DFT results

1. SmZn₂Al₂ in I4/mmm: DFT-r2SCAN average volume per atom 19 A^3/atom
2. KAgO₂ in C2/m: a learned potential, on a structure that the potential relaxed and DFT didn't volume after relaxation with a machine-learning interatomic potential instead of DFT 15.72 A^3/atom, energy of formation ΔEf from a machine-learned interatomic potential at the geometry optimized with that potential rather than DFT -0.716 eV/atom, MLIP energy above competing phases (MLIP-relaxed structure, no DFT relaxation) 9 meV atom⁻¹